When Li13In3 (Fd-3m) is calculated with r²SCAN, the interband ε2 (0.5 eV) is 121, the interband ε2 (0.75 eV) is 123, the interband ε2 (1 eV) is 60, the interband ε2 (1.25 eV) is 31, the interband ε2 (1.5 eV) is 16 and the interband ε2 (2 eV) is 4.5.

We ran r2SCAN+rVV10 shifted to the HSE06 gap on Na2HPO3·5H2O (Pmn2_1) and found that its refractive index at long wavelengths is 1.46, its electronic permittivity is 2.13, its refractive index at 589 nm is 1.47, its birefringence at long wavelengths is 0.020, its birefringence at 589 nm is 0.020 and its Abbe number is 75. When it is measured, the refractive index is 1.443 (at 589 nm, 298 K).

We ran r²SCAN on Nb6GaSb (Pm-3) and found that its electrons per atom (filled shells, Nb 4d) is 4.3, its band centre from the Fermi level (filled shells, Nb 4d) is -1.80 eV, its electrons per atom (filled shells, Ga 4s) is 1.0, its band centre from the Fermi level (filled shells, Ga 4s) is -6.90 eV, its electrons per atom (filled shells, Ga 4p) is 2.4 and its band centre from the Fermi level (filled shells, Ga 4p) is -2.41 eV.

When ThPuP2 (R-3m) is calculated with r²SCAN, the mean Bader charge (Th) is 1.96 e, the mean Bader charge (Pu) is 1.50 e and the mean Bader charge (P) is -1.73 e.

When C5H5AuClNO (P-1) is calculated with r2SCAN+rVV10 shifted to the HSE06 gap, the refractive index at long wavelengths is 1.90, the electronic permittivity is 3.62, the refractive index at 589 nm is 1.99, the birefringence at long wavelengths is 0.363, the birefringence at 589 nm is 0.440 and the Abbe number is 11.

We ran r²SCAN on TiNiPdZn (I-4m2) and found that its unscreened plasma energy of free electrons is 1.93 eV, its least unscreened plasma energy over polarisations is 1.83 eV, its lowest plasmon is 13.27 eV, its sunlight absorbed by an opaque piece is 44 %, its daylight through a 10 nm film is 16 % and its width of hyperbolic range is 0.00 eV.

We ran r²SCAN on Mn6CoRh (P4/mmm) and found that its resistivity times mean free path along worst axis is 18.5 ×10⁻¹⁶ Ω m² and its spin polarisation of current is -39 %.

We ran r²SCAN on Ti5Zn2C3 (R-3m) and found that its unscreened plasma energy of free electrons is 3.75 eV, its least unscreened plasma energy over polarisations is 1.50 eV, its lowest plasmon is 12.97 eV, its sunlight absorbed by an opaque piece is 47 %, its daylight through a 10 nm film is 35 % and its width of hyperbolic range is 0.00 eV.